Calculated properties

With r²SCAN+U, we obtain for NiGeTeO$_6$ (P-31c) a ρ of 6.19 g/cm^3 and a formation energy ΔE$_{cp}$ relative to the most competing phases of 18 meV per atom. With r²SCAN+rVV10 with HSE06 band edges, we obtain for P63/mmc BN(0001) on Fm-3m CeO2(111) a ΔE$_v$ (BN relative to CeO$_2$) of 1.29 eV and a ΔE$_c$ (BN relative to CeO$_2$) of 3.33 eV.